Relaxed structures from a DFT study of these cases:
- the Σ3 (111)[1-10] symmetric tilt grain boundary in fluorite NiSi2; pulled along its normal at 0 K with the lateral lattice held, 30-site bicrystal 3.8 Å across at its narrowest with boundaries 16 Å apart
- a perfect crystal of fluorite NiSi2; pulled normal to (111) at 0 K with the lateral lattice held and no shear, in its smallest cell

They can include metastable forms, forms that only their symmetry keeps from distorting, and reference structures, such as a clean host or a free molecule. Many lattices were held, and may come from another functional. Learned potentials proposed many of the starting structures, and made any amorphous part.

A periodic cell (10 Ni and 20 Si atoms), relaxed in r2SCAN with the lattice held, which leaves a tensile stress of 0.2 GPa along z:
30
Lattice="3.807 0 0 1.9035 3.297 0 0 0 32.7212" pbc="T T T"
Si 1.903 0.002 1.21
Ni 1.903 2.2 2.084
Si 3.806 1.101 2.658
Si 1.902 2.199 4.312
Ni 3.805 1.1 5.116
Si 1.902 0.001 5.838
Si 3.807 1.1 7.416
Ni 1.903 0.001 8.187
Si 1.903 2.199 8.958
Si 1.903 0.001 10.536
Ni 1.903 2.199 11.258
Si 3.807 1.1 12.062
Si 1.903 2.199 13.717
Ni 3.807 1.099 14.291
Si 1.903 0 15.166
Si 1.901 0 17.57
Ni 3.804 1.099 18.445
Si 1.901 2.198 19.019
Si 3.804 1.099 20.674
Ni 1.9 2.198 21.477
Si 1.901 0 22.2
Si 1.901 2.198 23.777
Ni 1.901 0 24.549
Si 3.805 1.099 25.319
Si 1.902 0 26.898
Ni 3.805 1.099 27.619
Si 1.902 2.198 28.423
Si 3.805 1.1 30.078
Ni 1.902 2.199 30.652
Si 1.902 0.001 31.527

A periodic cell (10 Ni and 20 Si atoms), relaxed in r2SCAN with the lattice held, which leaves a tensile stress of 7.3 GPa along z:
30
Lattice="3.807 0 0 1.9035 3.297 0 0 0 33.7028" pbc="T T T"
Si 3.805 3.296 1.253
Ni 1.901 2.197 2.189
Si 3.805 1.098 2.79
Si 1.902 2.198 4.451
Ni 3.805 1.098 5.296
Si 3.805 3.296 6.043
Si 3.806 1.098 7.629
Ni 3.806 3.296 8.432
Si 1.902 2.197 9.235
Si 3.806 3.295 10.821
Ni 1.903 2.196 11.567
Si 3.806 1.097 12.413
Si 1.903 2.195 14.074
Ni 3.806 1.095 14.676
Si 3.807 3.293 15.612
Si 3.804 3.292 18.105
Ni 3.804 1.094 19.041
Si 1.901 2.192 19.642
Si 3.804 1.093 21.303
Ni 1.901 2.192 22.149
Si 3.804 3.291 22.895
Si 1.901 2.193 24.482
Ni 3.804 3.292 25.284
Si 3.804 1.094 26.087
Si 3.804 3.293 27.674
Ni 3.804 1.095 28.42
Si 1.9 2.194 29.267
Si 3.803 1.096 30.928
Ni 1.9 2.196 31.529
Si 3.803 3.295 32.464

A periodic cell (10 Ni and 20 Si atoms), relaxed in r2SCAN with the lattice held, which leaves a tensile stress of 12.4 GPa along z:
30
Lattice="3.807 0 0 1.9035 3.297 0 0 0 34.6845" pbc="T T T"
Si 1.902 0.006 1.314
Ni 1.902 2.204 2.296
Si 3.806 1.104 2.934
Si 1.902 2.202 4.592
Ni 3.806 1.103 5.473
Si 1.902 0.004 6.253
Si 3.806 1.102 7.84
Ni 1.902 0.003 8.677
Si 1.902 2.201 9.514
Si 1.901 0.002 11.101
Ni 1.901 2.199 11.881
Si 3.805 1.1 12.762
Si 1.901 2.2 14.419
Ni 3.805 1.101 15.058
Si 1.901 0.002 16.039
Si 1.902 0.003 18.656
Ni 3.805 1.102 19.638
Si 1.902 2.201 20.276
Si 3.806 1.102 21.934
Ni 1.902 2.201 22.815
Si 1.903 0.003 23.595
Si 1.903 2.202 25.182
Ni 1.903 0.005 26.019
Si 3.806 1.103 26.855
Si 1.903 0.005 28.442
Ni 3.806 1.104 29.223
Si 1.903 2.203 30.104
Si 3.807 1.104 31.762
Ni 1.903 2.203 32.4
Si 1.903 0.005 33.381

A periodic cell (10 Ni and 20 Si atoms), relaxed in r2SCAN with the lattice held, which leaves a tensile stress of 14.4 GPa along z:
30
Lattice="3.807 0 0 1.9035 3.297 0 0 0 35.6661" pbc="T T T"
Si 1.904 0.007 1.457
Ni 1.905 2.205 2.438
Si 3.808 1.106 3.124
Si 1.905 2.205 4.759
Ni 3.809 1.106 5.657
Si 1.906 0.007 6.479
Si 3.81 1.106 8.048
Ni 1.906 0.008 8.917
Si 1.906 2.205 9.785
Si 1.907 0.007 11.353
Ni 1.907 2.205 12.176
Si 3.81 1.106 13.073
Si 1.907 2.205 14.707
Ni 3.81 1.106 15.394
Si 1.907 0.007 16.375
Si 1.903 0.003 19.299
Ni 3.807 1.102 20.28
Si 1.903 2.201 20.967
Si 3.807 1.102 22.601
Ni 1.903 2.201 23.498
Si 1.903 0.003 24.321
Si 1.903 2.202 25.89
Ni 1.903 0.004 26.758
Si 3.807 1.103 27.627
Si 1.905 0.005 29.195
Ni 3.808 1.104 30.018
Si 1.905 2.204 30.916
Si 3.81 1.106 32.55
Ni 1.906 2.205 33.237
Si 1.907 0.007 34.219

A periodic cell (10 Ni and 20 Si atoms), relaxed in PBEsol with the lattice held, which leaves a tensile stress of 0.4 GPa along z:
30
Lattice="3.8124 0 0 1.9062 3.3016 0 0 0 32.767" pbc="T T T"
Si 3.808 3.299 1.201
Ni 1.901 2.198 2.07
Si 3.808 1.098 2.666
Si 1.903 2.199 4.307
Ni 3.809 1.099 5.108
Si 3.809 3.3 5.841
Si 3.809 1.099 7.416
Ni 3.809 3.3 8.189
Si 1.903 2.199 8.963
Si 3.81 3.3 10.538
Ni 1.904 2.2 11.271
Si 3.81 1.099 12.072
Si 1.904 2.199 13.713
Ni 3.81 1.098 14.309
Si 3.81 3.299 15.178
Si 3.81 3.299 17.584
Ni 3.81 1.098 18.454
Si 1.904 2.199 19.05
Si 3.81 1.098 20.691
Ni 1.904 2.199 21.492
Si 3.81 3.299 22.225
Si 1.904 2.199 23.8
Ni 3.81 3.299 24.574
Si 3.81 1.098 25.347
Si 3.809 3.299 26.922
Ni 3.809 1.098 27.655
Si 1.903 2.199 28.456
Si 3.809 1.098 30.097
Ni 1.903 2.199 30.693
Si 3.809 3.3 31.562

A periodic cell (10 Ni and 20 Si atoms), relaxed in PBEsol with the lattice held, which leaves a tensile stress of 6.9 GPa along z:
30
Lattice="3.8124 0 0 1.9062 3.3016 0 0 0 33.75" pbc="T T T"
Si 3.801 3.3 1.246
Ni 1.895 2.199 2.175
Si 3.801 1.098 2.801
Si 1.895 2.199 4.446
Ni 3.801 1.098 5.285
Si 3.801 3.3 6.046
Si 3.801 1.099 7.629
Ni 3.801 3.3 8.436
Si 1.895 2.2 9.242
Si 3.801 3.301 10.825
Ni 1.895 2.201 11.586
Si 3.801 1.1 12.426
Si 1.895 2.201 14.071
Ni 3.801 1.1 14.697
Si 3.801 3.301 15.626
Si 1.896 0.001 18.121
Ni 3.802 1.101 19.051
Si 1.896 2.202 19.676
Si 3.802 1.101 21.321
Ni 1.896 2.202 22.161
Si 1.896 0 22.922
Si 1.896 2.201 24.505
Ni 1.895 0 25.311
Si 3.802 1.1 26.117
Si 3.801 3.301 27.701
Ni 3.801 1.1 28.461
Si 1.895 2.2 29.302
Si 3.801 1.099 30.946
Ni 1.895 2.2 31.572
Si 3.801 3.3 32.501

A periodic cell (10 Ni and 20 Si atoms), relaxed in PBEsol with the lattice held, which leaves a tensile stress of 11.8 GPa along z:
30
Lattice="3.8124 0 0 1.9062 3.3016 0 0 0 34.733" pbc="T T T"
Si 3.802 3.296 1.31
Ni 1.895 2.195 2.285
Si 3.802 1.095 2.945
Si 1.896 2.196 4.589
Ni 3.802 1.096 5.464
Si 3.803 3.297 6.258
Si 3.802 1.097 7.844
Ni 3.802 3.299 8.683
Si 1.896 2.198 9.523
Si 3.803 3.3 11.108
Ni 1.897 2.2 11.903
Si 3.803 1.1 12.777
Si 1.896 2.201 14.421
Ni 3.802 1.1 15.081
Si 1.896 0 16.057
Si 3.798 3.3 18.677
Ni 3.798 1.099 19.653
Si 1.892 2.2 20.313
Si 3.799 1.1 21.957
Ni 1.893 2.201 22.831
Si 3.799 3.301 23.626
Si 1.894 2.201 25.211
Ni 3.8 3.301 26.051
Si 3.8 1.1 26.89
Si 1.894 0.001 28.476
Ni 3.8 1.101 29.27
Si 1.894 2.202 30.145
Si 3.799 1.101 31.788
Ni 1.893 2.202 32.449
Si 1.892 0.001 33.424

A periodic cell (10 Ni and 20 Si atoms), relaxed in PBEsol with the lattice held, which leaves a tensile stress of 14.0 GPa along z:
30
Lattice="3.8124 0 0 1.9062 3.3016 0 0 0 35.7161" pbc="T T T"
Si 1.891 0 1.441
Ni 1.892 2.201 2.422
Si 3.798 1.1 3.125
Si 1.892 2.2 4.752
Ni 3.798 1.1 5.645
Si 3.798 3.301 6.48
Si 3.798 1.099 8.051
Ni 3.798 3.3 8.921
Si 1.892 2.199 9.791
Si 3.798 3.3 11.362
Ni 1.891 2.199 12.197
Si 3.797 1.099 13.09
Si 1.89 2.198 14.716
Ni 3.796 1.098 15.42
Si 3.796 3.299 16.401
Si 3.8 3.293 19.305
Ni 3.8 1.092 20.285
Si 1.894 2.193 20.99
Si 3.8 1.093 22.616
Ni 1.894 2.193 23.508
Si 3.8 3.294 24.343
Si 1.894 2.194 25.915
Ni 3.8 3.294 26.785
Si 3.8 1.094 27.654
Si 3.8 3.295 29.226
Ni 3.8 1.094 30.06
Si 1.894 2.194 30.953
Si 3.8 1.092 32.579
Ni 1.893 2.193 33.283
Si 3.8 3.293 34.264

A periodic cell (10 Ni and 20 Si atoms), relaxed in RPBE with the lattice held, which leaves a tensile stress of 0.7 GPa along z:
30
Lattice="3.8718 0 0 1.9359 3.353 0 0 0 33.2777" pbc="T T T"
Si 3.868 3.348 1.222
Ni 1.932 2.231 2.102
Si 3.868 1.113 2.705
Si 1.932 2.231 4.378
Ni 3.868 1.113 5.187
Si 3.868 3.349 5.935
Si 3.868 1.114 7.536
Ni 3.869 3.349 8.323
Si 1.933 2.232 9.109
Si 3.868 3.35 10.71
Ni 1.932 2.232 11.458
Si 3.868 1.114 12.266
Si 1.933 2.231 13.94
Ni 3.869 1.113 14.543
Si 3.869 3.349 15.423
Si 3.87 3.349 17.86
Ni 3.87 1.114 18.741
Si 1.934 2.231 19.344
Si 3.869 1.112 21.017
Ni 1.933 2.23 21.825
Si 3.869 3.348 22.574
Si 1.933 2.231 24.175
Ni 3.869 3.349 24.961
Si 3.869 1.114 25.748
Si 3.869 3.349 27.349
Ni 3.869 1.114 28.097
Si 1.933 2.232 28.905
Si 3.868 1.113 30.579
Ni 1.932 2.231 31.181
Si 3.868 3.348 32.062

A periodic cell (10 Ni and 20 Si atoms), relaxed in RPBE with the lattice held, which leaves a tensile stress of 6.3 GPa along z:
30
Lattice="3.8718 0 0 1.9359 3.353 0 0 0 34.276" pbc="T T T"
Si 3.868 3.348 1.268
Ni 1.932 2.23 2.208
Si 3.868 1.112 2.841
Si 1.932 2.229 4.518
Ni 3.867 1.111 5.366
Si 3.867 3.347 6.142
Si 3.868 1.112 7.752
Ni 3.868 3.347 8.571
Si 1.932 2.229 9.39
Si 3.868 3.347 11
Ni 1.932 2.229 11.776
Si 3.868 1.111 12.624
Si 1.932 2.229 14.301
Ni 3.868 1.112 14.934
Si 3.868 3.347 15.874
Si 3.869 3.348 18.406
Ni 3.869 1.112 19.346
Si 1.933 2.23 19.979
Si 3.868 1.112 21.656
Ni 1.932 2.229 22.504
Si 3.868 3.347 23.28
Si 1.932 2.23 24.89
Ni 3.868 3.348 25.709
Si 3.868 1.112 26.528
Si 3.867 3.348 28.138
Ni 3.867 1.112 28.914
Si 1.931 2.23 29.762
Si 3.867 1.112 31.439
Ni 1.931 2.23 32.072
Si 3.867 3.348 33.012

A periodic cell (10 Ni and 20 Si atoms), relaxed in RPBE with the lattice held, which leaves a tensile stress of 10.4 GPa along z:
30
Lattice="3.8718 0 0 1.9359 3.353 0 0 0 35.2743" pbc="T T T"
Si 3.872 3.344 1.335
Ni 1.936 2.226 2.316
Si 3.872 1.108 2.987
Si 1.936 2.226 4.659
Ni 3.872 1.108 5.541
Si 3.872 3.344 6.354
Si 3.873 1.109 7.962
Ni 3.873 3.344 8.816
Si 1.937 2.227 9.67
Si 3.873 3.345 11.278
Ni 1.938 2.227 12.091
Si 3.873 1.109 12.974
Si 1.938 2.226 14.645
Ni 3.874 1.108 15.316
Si 3.874 3.344 16.297
Si 3.866 3.342 18.972
Ni 3.866 1.106 19.952
Si 1.93 2.224 20.624
Si 3.866 1.105 22.295
Ni 1.931 2.223 23.179
Si 3.867 3.341 23.991
Si 1.931 2.222 25.599
Ni 3.867 3.34 26.453
Si 3.867 1.104 27.307
Si 3.868 3.339 28.915
Ni 3.868 1.104 29.728
Si 1.932 2.221 30.611
Si 3.868 1.103 32.282
Ni 1.932 2.221 32.954
Si 3.868 3.339 33.935

A periodic cell (10 Ni and 20 Si atoms), relaxed in RPBE with the lattice held, which leaves a tensile stress of 11.5 GPa along z:
30
Lattice="3.8718 0 0 1.9359 3.353 0 0 0 35.7735" pbc="T T T"
Si 3.872 3.342 1.406
Ni 1.936 2.224 2.391
Si 3.871 1.106 3.088
Si 1.935 2.223 4.747
Ni 3.871 1.106 5.643
Si 3.871 3.341 6.478
Si 3.869 1.106 8.077
Ni 3.869 3.341 8.948
Si 1.933 2.223 9.82
Si 3.868 3.341 11.418
Ni 1.932 2.223 12.254
Si 3.868 1.105 13.149
Si 1.931 2.223 14.809
Ni 3.866 1.105 15.505
Si 3.866 3.34 16.492
Si 3.872 3.341 19.291
Ni 3.872 1.105 20.276
Si 1.936 2.223 20.972
Si 3.871 1.105 22.632
Ni 1.935 2.223 23.527
Si 3.87 3.34 24.363
Si 1.933 2.222 25.962
Ni 3.869 3.34 26.833
Si 3.869 1.105 27.705
Si 3.868 3.34 29.303
Ni 3.868 1.104 30.139
Si 1.932 2.222 31.034
Si 3.867 1.103 32.694
Ni 1.931 2.221 33.39
Si 3.867 3.339 34.377

A periodic cell (10 Ni and 20 Si atoms), relaxed in RPBE with the lattice held, which leaves a tensile stress of 11.5 GPa along z:
30
Lattice="3.8718 0 0 1.9359 3.353 0 0 0 36.0231" pbc="T T T"
Si 3.863 3.338 1.468
Ni 1.927 2.221 2.445
Si 3.863 1.103 3.154
Si 1.928 2.221 4.806
Ni 3.864 1.103 5.702
Si 3.864 3.339 6.547
Si 3.865 1.104 8.14
Ni 3.866 3.34 9.017
Si 1.93 2.222 9.896
Si 3.866 3.339 11.488
Ni 1.93 2.221 12.333
Si 3.866 1.103 13.228
Si 1.931 2.22 14.881
Ni 3.867 1.102 15.588
Si 3.867 3.337 16.565
Si 3.864 3.339 19.471
Ni 3.864 1.103 20.45
Si 1.929 2.221 21.157
Si 3.865 1.104 22.811
Ni 1.929 2.222 23.705
Si 3.865 3.339 24.551
Si 1.93 2.222 26.143
Ni 3.866 3.34 27.022
Si 3.866 1.104 27.9
Si 3.866 3.34 29.492
Ni 3.866 1.104 30.338
Si 1.93 2.222 31.233
Si 3.866 1.104 32.885
Ni 1.93 2.222 33.593
Si 3.866 3.34 34.57

A periodic cell (1 Ni and 2 Si atoms), relaxed in r2SCAN with the lattice held, which leaves a tensile stress of 0.1 GPa along z:
3
Lattice="-1.9035 -1.099 3.1084 1.9035 -1.099 3.1084 0 2.198 3.1084" pbc="T T T"
Ni 0 0 0
Si 0 0 2.333
Si 0 0 6.993

A periodic cell (1 Ni and 2 Si atoms), relaxed in r2SCAN with the lattice held, which leaves a tensile stress of 7.7 GPa along z:
3
Lattice="-1.9035 -1.099 3.2017 1.9035 -1.099 3.2017 0 2.198 3.2017" pbc="T T T"
Ni 0 0 0
Si 0 0 2.379
Si 0 0 7.226

A periodic cell (1 Ni and 2 Si atoms), relaxed in r2SCAN with the lattice held, which leaves a tensile stress of 13.1 GPa along z:
3
Lattice="-1.9035 -1.099 3.2949 1.9035 -1.099 3.2949 0 2.198 3.2949" pbc="T T T"
Ni 0 0 0
Si 0 0 2.42
Si 0 0 7.465

A periodic cell (1 Ni and 2 Si atoms), relaxed in r2SCAN with the lattice held, which leaves a tensile stress of 17.1 GPa along z:
3
Lattice="-1.9035 -1.099 3.3882 1.9035 -1.099 3.3882 0 2.198 3.3882" pbc="T T T"
Ni 0 0 0
Si 0 0 2.458
Si 0 0 7.706

A periodic cell (1 Ni and 2 Si atoms), relaxed in r2SCAN with the lattice held, which leaves a tensile stress of 20.5 GPa along z:
3
Lattice="-1.9035 -1.099 3.4814 1.9035 -1.099 3.4814 0 2.198 3.4814" pbc="T T T"
Ni 0 0 0
Si 0 0 2.491
Si 0 0 7.953

A periodic cell (1 Ni and 2 Si atoms), relaxed in r2SCAN with the lattice held, which leaves a tensile stress of 22.5 GPa along z:
3
Lattice="-1.9035 -1.099 3.5747 1.9035 -1.099 3.5747 0 2.198 3.5747" pbc="T T T"
Ni 0 0 0
Si 0 0 2.504
Si 0 0 8.22

A periodic cell (1 Ni and 2 Si atoms), relaxed in r2SCAN with the lattice held, which leaves a tensile stress of 23.2 GPa along z:
3
Lattice="-1.9035 -1.099 3.6679 1.9035 -1.099 3.6679 0 2.198 3.6679" pbc="T T T"
Ni 0 0 0
Si 0 0 2.504
Si 0 0 8.499

A periodic cell (1 Ni and 2 Si atoms), relaxed in r2SCAN with the lattice held, which leaves a tensile stress of 24.5 GPa along z:
3
Lattice="-1.9035 -1.099 3.7612 1.9035 -1.099 3.7612 0 2.198 3.7612" pbc="T T T"
Ni 0 0 0
Si 0 0 2.522
Si 0 0 8.762

A periodic cell (1 Ni and 2 Si atoms), relaxed in r2SCAN with the lattice held, which leaves a tensile stress of 25.6 GPa along z:
3
Lattice="-1.9035 -1.099 3.8544 1.9035 -1.099 3.8544 0 2.198 3.8544" pbc="T T T"
Ni 0 0 0
Si 0 0 2.544
Si 0 0 9.02

A periodic cell (1 Ni and 2 Si atoms), relaxed in r2SCAN with the lattice held, which leaves a tensile stress of 26.6 GPa along z:
3
Lattice="-1.9035 -1.099 3.9477 1.9035 -1.099 3.9477 0 2.198 3.9477" pbc="T T T"
Ni 0 0 0
Si 0 0 2.567
Si 0 0 9.276

A periodic cell (1 Ni and 2 Si atoms), relaxed in r2SCAN with the lattice held, which leaves a tensile stress of 27.5 GPa along z:
3
Lattice="-1.9035 -1.099 4.0409 1.9035 -1.099 4.0409 0 2.198 4.0409" pbc="T T T"
Ni 0 0 0
Si 0 0 2.595
Si 0 0 9.527

A periodic cell (1 Ni and 2 Si atoms), relaxed in r2SCAN with the lattice held, which leaves a tensile stress of 28.4 GPa along z:
3
Lattice="-1.9035 -1.099 4.1342 1.9035 -1.099 4.1342 0 2.198 4.1342" pbc="T T T"
Ni 0 0 0
Si 0 0 2.629
Si 0 0 9.774

A periodic cell (1 Ni and 2 Si atoms), relaxed in r2SCAN with the lattice held, which leaves a tensile stress of 28.9 GPa along z:
3
Lattice="-1.9035 -1.099 4.2275 1.9035 -1.099 4.2275 0 2.198 4.2275" pbc="T T T"
Ni 0 0 0
Si 0 0 2.664
Si 0 0 10.019

A periodic cell (1 Ni and 2 Si atoms), relaxed in r2SCAN with the lattice held, which leaves a tensile stress of 29.1 GPa along z:
3
Lattice="-1.9035 -1.099 4.3207 1.9035 -1.099 4.3207 0 2.198 4.3207" pbc="T T T"
Ni 0 0 0
Si 0 0 2.698
Si 0 0 10.264

A periodic cell (1 Ni and 2 Si atoms), relaxed in r2SCAN with the lattice held, which leaves a tensile stress of 29.1 GPa along z:
3
Lattice="-1.9035 -1.099 4.414 1.9035 -1.099 4.414 0 2.198 4.414" pbc="T T T"
Ni 0 0 0
Si 0 0 2.733
Si 0 0 10.509

A periodic cell (1 Ni and 2 Si atoms), relaxed in r2SCAN with the lattice held, which leaves a tensile stress of 28.7 GPa along z:
3
Lattice="-1.9035 -1.099 4.5072 1.9035 -1.099 4.5072 0 2.198 4.5072" pbc="T T T"
Ni 0 0 0
Si 0 0 2.77
Si 0 0 10.752

A periodic cell (1 Ni and 2 Si atoms), relaxed in r2SCAN with the lattice held, which leaves a tensile stress of 28.1 GPa along z:
3
Lattice="-1.9035 -1.099 4.6005 1.9035 -1.099 4.6005 0 2.198 4.6005" pbc="T T T"
Ni 0 0 0
Si 0 0 2.808
Si 0 0 10.993

A periodic cell (1 Ni and 2 Si atoms), relaxed in r2SCAN with the lattice held, which leaves a tensile stress of 29.1 GPa along z:
3
Lattice="-1.9035 -1.099 4.3673 1.9035 -1.099 4.3673 0 2.198 4.3673" pbc="T T T"
Ni 0 0 0
Si 0 0 2.716
Si 0 0 10.386

A periodic cell (1 Ni and 2 Si atoms), relaxed in r2SCAN with the lattice held, which leaves a tensile stress of 29.1 GPa along z:
3
Lattice="-1.9035 -1.099 4.3906 1.9035 -1.099 4.3906 0 2.198 4.3906" pbc="T T T"
Ni 0 0 0
Si 0 0 2.726
Si 0 0 10.446
